Computed values

hybrid DFT (HSE06) gives HfGe (P6_3/mmc) (hexagonal wurtzite as starting point) (remark: doubtful: it includes the strain energy of another functional's geometry) a formation energy of -0.3 eV per atom. HSEsol predicts that Tl2ZnF4 (I4/mmm) has a theoretical smallest direct gap of 4.663 eV, an elastic constant C11 of 80.49 GPa, an elastic constant C12 of 32.72 GPa, an elastic constant C13 of 28.03 GPa, an elastic constant C33 of 51.98 GPa and an elastic constant C44 of -2.18 GPa. LDA+U gives ZnCrF6 (R-3) (remark: doubtful: it relaxed to a cell whose proportions differ from the given one's by over 8%) a volume of 11 Å³ per atom. SOGGA gives Zr2BTe (R-3m) a density of states within about 0.2 eV of the Fermi level of 0.455 states/eV per atom and a mean Fermi velocity of 4.855 10⁵ m/s. DFT (PBEsol) predicts that Mo2TaTi (Pmmm) has a density of states within about 0.2 eV of the Fermi level of 1.150 states/eV per atom, a mean Fermi velocity of 4.659 10⁵ m/s, a shear modulus (Hill average) of 60.19 GPa, a Young's modulus (Hill average) of 165.1 GPa, a Drude plasma energy (mean over directions) of 7.557 eV and a resistivity times mean free path, ρλ (mean over directions) of 5.087 10⁻¹⁶ Ω m². EAM (force field) predicts that TiNiPd2 (P4/mmm) has a volume of 15 Å³ per atom. hybrid DFT (HSE06) gives Ni2PtFe (F222) a magnetic moment of 1.4 μB per atom. HSE06+BSE gives wurtzite aluminium nitride (P6_3mc) a refractive index at 589 nm with excitons of 2.210. Experiment gives it a refractive index of 2.1 (wurtzite, at 555 nm, 300 K). vdW-DF3-opt1 predicts that AlAgTi (P6_3/mmc) has a volume of 16 Å³ per atom. DFT (PBEsol) gives CuBa4LiC2O10 (I-42m) ([100] axis strained uniaxially by +0.75%) (remark: without LO-TO splitting) a highest zone-center phonon of 1441 cm⁻¹. DFT (PBEsol) gives CuHf4GeC2 (P-6m2) a volume of 15 Å³ per atom. DFT (r2SCAN) predicts that Co2CaSiSb (I4mm) (+1.2% biaxial strain parallel to (001)) has a volume of 17 Å³ per atom.